Simulation summary

SrRh3Cu2 [P6/mmm] by r2SCAN => reflectance (450 nm) 60 %, reflectance (550 nm) 67 %, reflectance (633 nm) 69 %, reflectance (650 nm) 69 %
Mg$_8$Zn$_3$Ga$_2$ intermetallic [No. 65] by r2SCAN => reflectance (450 nm) 70 %, reflectance (550 nm) 69 %, reflectance (633 nm) 65 %, reflectance (650 nm) 64 %
barium magnesium bismuth antimonide (Ba$_3$Mg$_2$Bi$_2$Sb$_2$) [No. 12] by r2SCAN+rVV10 => reflectance (450 nm) 43 %, reflectance (550 nm) 39 %, reflectance (633 nm) 38 %, reflectance (650 nm) 38 %
Sc$_4$IrPd$_2$Zn intermetallic [No. 166] by r2SCAN => reflectance (450 nm) 33 %, reflectance (550 nm) 44 %, reflectance (633 nm) 47 %, reflectance (650 nm) 48 %